With r2SCAN with HSE06 band edges, we obtain for the Zn self-interstitial (Zn(i)) in Zn2MgS3 in Imm2 an unpaired-spin count for q = +2 of 0.00, an unpaired-spin count for q = +1 of 1 and an unpaired-spin count for q = 0 of 0.00.

Calculations on an In monovacancy (V(In)) in In3AsSe6 in P-1 (2i site at (0.24, 0.68, 0.28)) with HSE yield a (-1/-3) charge transition level above the VBM of 1.18 eV and a (-1/-3) charge transition level below the CBM of 0.24 eV.

Calculations on a dilute W impurity in yuanjiangite (SnAu) with r²SCAN (remark: it replaces Au; with a chemical potential of -0.21 eV for the replaced atom) yield an enthalpy of solution from the pure element of 2.14 eV.

With r²SCAN, we obtain for the (010) surface of Mg8AgZn2 in C2/m (ending in Mg8AgZn2 over Mg8AgZn2) a Δz of surface Ag (positive away from the slab center) of -0.29 Å and a Δz of surface Zn (positive away from the slab center) of -0.03 Å.